Computed values

When In1 N3 Sc2 (P-3m1, No. 164) (biaxially strained by -1% in the (10-10) plane) is calculated with r²SCAN+D3(BJ) (remark: doubtful), the effective mass of electrons is 0.56 m0.

We ran GFN1-xTB (tight binding) on beta-copper(I) tetraiodomercurate(II) (I-42m, No. 121) (biaxially strained by -2.4% in the (100) plane) and found that its effective mass of electrons is 0.21 m0.

We ran MS2 on Al1 B2 P2 Sb1 (P3m1, No. 156) and found that its effective mass of electrons is 0.36 m0.

When Ag1 In2 Li1 Se4 (I-4, No. 82) is calculated with DFT (PBEsol), the effective mass of electrons is 0.11 m0.

When Be4 Br3 I5 (P1, No. 1) (biaxially strained by -1.5% in the (001) plane) is calculated with PBE+D3(BJ), the effective mass of electrons is 0.91 m0.

We ran DFT-LDA on Mg2 Mn1 Se3 (C2/m, No. 12) (remark: doubtful) and found that its effective mass of electrons is 0.28 m0.

We ran r²SCAN+D3(BJ)-ATM on A-lanthanum oxide (-2% [1-100] uniaxial strain) (remark: doubtful) and found that its effective mass of electrons is 1.51 m0.

We ran mBJ on magnesium titanate (I4/mcm, No. 140) (remark: doubtful) and found that its effective mass of electrons is 0.98 m0.

We ran PBEsol+D3 on Cs1 Cu1 H2 O2 (C2, No. 5) and found that its effective mass of electrons is 0.67 m0.

When Mg1 O4 Sn3 (P4mm, No. 99) is calculated with r²SCAN+D3(BJ), the effective mass of electrons is 0.43 m0.

When RbNaPb2I6 (P4/mmm) is calculated with r²SCAN+rVV10, the effective mass of electrons is 0.15 m0.

We ran r²SCAN+D4 on Cl4 Mg1 Zn1 (C2/m, No. 12) (biaxially strained by -0.8% in the (100) plane) and found that its effective mass of electrons is 0.50 m0.